* amorphous InGaZnO4 generated with a cooling rate of 270 K/ps, Zn atom (with a share of the trapped electrons; neighbours O at 1.98, 2.05 and 2.23 Å; nearest metal In at 2.66 Å; 1.99 Å from the defect) at an O vacancy holding one H (charge -1; as H on metal; the missing O was bonded to 2 In, 1 Ga and 1 Zn; nearest metals In at 1.9 Å, Ga at 1.9 Å, Zn at 2.0 Å, In at 2.7 Å and Ga at 3.6 Å): r²SCAN (remark: such values missed their lab check; a learned potential made the glass; it may ionize in a larger cell; metals trap two of the electrons, and in HSE06 such forms are almost never as stable as charge +1) quadrupole coupling C_Q of ⁶⁷Zn 15.4 MHz, field-gradient asymmetry η 0.77